{"formula": "epsilon-FeSi", "sg": "P213", "case": "Cd substituting for Fe, 1 in 32", "xc": "optPBE-vdW", "theoretical electronic gap between occupied and empty levels [eV]": 0.050}
{"formula": "trigonal Mg₂Zn₂S₃Te", "sg": "P3m1, trigonal", "case": "neutral Zn self-interstitial (Znᵢ), supercell of 32 atoms", "xc": "HSE06 hybrid DFT", "theoretical electronic gap between occupied and empty levels [eV]": 0.017}
{"formula": "tetragonal BaHfN₂", "sg": "P4/nmm, tetragonal", "case": "Ge at the N position (Ge_N) (6-fold site), sublattice concentration 1/16", "xc": "DFT-LDA", "remark": "doubtful: the moment doesn't fit the electron count, so bands are partly filled on this k-mesh", "theoretical electronic gap between occupied and empty levels [eV]": 0.000}
{"formula": "rhombohedral Y₁₅RuO₂₄", "sg": "R3̄, rhombohedral", "xc": "HSE06 hybrid DFT", "theoretical electronic gap between occupied and empty levels [eV]": 2.477, "largest atomic spin magnetic moment [Bohr magnetons]": 0.886}
{"formula": "pyrite-type PbO2", "sg": "Pa-3", "case": "In substituting for Pb, 1 in 8", "xc": "r2SCAN meta-GGA", "theoretical electronic gap between occupied and empty levels [eV]": 0.000}
{"formula": "monoclinic ordered Ga₀.₄Al₀.₆As", "sg": "C2, monoclinic", "case": "neutral As on the Al site (As_Al) (site 2 of 2), supercell of 40 atoms", "xc": "PBE0", "theoretical electronic gap between occupied and empty levels [eV]": 1.510}
{"formula": "monoclinic PtPdTe₂Se₂", "sg": "P2₁/c, monoclinic", "xc": "HSE06 hybrid DFT", "theoretical electronic gap between occupied and empty levels [eV]": 0.000}
{"formula": "wurtzite InSb", "sg": "P63mc", "case": "Ir substituting for In, 25% Ir", "xc": "HSE06 hybrid DFT", "theoretical electronic gap between occupied and empty levels [eV]": 0.000}
{"formula": "monoclinic SbGaS₂Te", "sg": "Cc, monoclinic", "case": "Bi at the Te position (Bi_Te), sublattice concentration 1/6", "xc": "r2SCAN meta-GGA", "theoretical electronic gap between occupied and empty levels [eV]": 0.000}
{"formula": "monoclinic Ga₂Al₆As₅Sb₃", "sg": "Cm, monoclinic", "case": "neutral As on the Ga site (As_Ga) (next to 2 As and 2 Sb), supercell of 32 atoms", "xc": "DFT (PBEsol)", "theoretical electronic gap between occupied and empty levels [eV]": 0.000}
{"formula": "tetragonal MgAg₂TiS₄", "sg": "I4̄, tetragonal", "case": "P at the S position (P_S), sublattice concentration 1/16", "xc": "HISS", "theoretical electronic gap between occupied and empty levels [eV]": 1.315, "total magnetization of the cell [Bohr magnetons]": 1, "largest atomic spin magnetic moment [Bohr magnetons]": 0.380}
{"formula": "tetragonal SrHfO3", "sg": "I4/mcm", "case": "Cd substituting for Sr, 1 in 8", "xc": "r²SCAN+D3(BJ)", "remark": "doubtful: the cell's symmetry or starting geometry may have kept it from a lower structure", "theoretical electronic gap between occupied and empty levels [eV]": 4.108}
{"formula": "rhombohedral silver nitrate (AgNO₃)", "sg": "R3̄c, rhombohedral", "case": "neutral missing N atom (v_N), supercell of 30 atoms", "xc": "DFT-LDA", "theoretical electronic gap between occupied and empty levels [eV]": 0.633}
{"formula": "Ag2HgGeTe4", "sg": "I-4", "case": "Pt substituting for Ag (site 1 of 2), 1 in 8", "xc": "MS-B86bl", "theoretical electronic gap between occupied and empty levels [eV]": 0.000}
{"formula": "cubic Ba₄PbSn₃O₁₂", "sg": "Im3̄m, cubic", "xc": "HSE06 hybrid DFT", "theoretical electronic gap between occupied and empty levels [eV]": 1.587}
{"formula": "orthorhombic VNbO₄", "sg": "Pmma, orthorhombic", "case": "Ta at the Nb position (Ta_Nb), sublattice concentration 1/4", "xc": "PBE0", "theoretical electronic gap between occupied and empty levels [eV]": 2.391, "total magnetization of the cell [Bohr magnetons]": 8, "largest atomic spin magnetic moment [Bohr magnetons]": 1.528}